First-principles data

film of Cu3Al(100) on trigonal La2O3(0001) by r2SCAN+rVV10 with HSE06 band edges (remark: this method failed a lab check: a barrier's change between two metals on one substrate) → electron injection barrier 2.02 eV, hole injection barrier 3.25 eV
film of Ni3Se2(10-11) on Ba4As2O(001) by r2SCAN+rVV10 with HSE06 band edges (remark: this method failed a lab check: a barrier's change between two metals on one substrate) → electron injection barrier 1.14 eV, hole injection barrier -0.01 eV